Computed values

1. silicon [Fd-3m], S_i at the interstitial-type Frank partial, Burgers vector 1/3⟨111⟩, line along ⟨110⟩, fault plane (111), core structure: 5/7 ring, with every atom fourfold, one defect per 15.4 Å of line: DFT-r2SCAN (remark: this method missed its lab check) defect–dislocation interaction energy, attraction counted as positive, Fermi energy 0.16 eV above the valence band edge 2.22 eV, defect–dislocation interaction energy, attraction counted as positive, Fermi energy 0.42 eV above the valence band edge 2.22 eV